DFT-PBE run on Br1 Cl5 K2 Os1 in I4mm, +1.5% equibiaxial strain in (001) finished: N(E) within ~0.2 eV of E_F = 0.635 states/eV per atom, spin polarisation of the electronic states near the Fermi level = -99.96 %, maximum local spin moment = 1.457 μ_B, strain energy E_s = 0.548 meV atom⁻¹, direction-averaged in-plane stress σ_ip (positive for tension) = 0.234 GPa
PET-OMAD-S (machine-learned potential) run on Ge2 Sb1 Ta1 in P3m1 (remark: doubtful: it includes the strain energy of another functional's geometry) finished: enthalpy of formation = 0.3 eV atom⁻¹
DFT-PBEsol run on CdTe (cadmium telluride) in P6_222 finished: incompressibility = 47 GPa [experiment: CdTe (zincblende, F-43m): bulk modulus 42 GPa]
DFT-PBE run on Ni1 Pd1 in R-3m, [11-20] axis strained uniaxially by -0.5% finished: lattice constant a = 2.698 Å, c = 12.72 Å, calculated density = 10.30 g cm⁻³, ⟨d_NN⟩ = 2.629 Å, smallest first-neighbour distance of palladium = 2.629 Å, d_max from Pd to its first coordination shell = 2.698 Å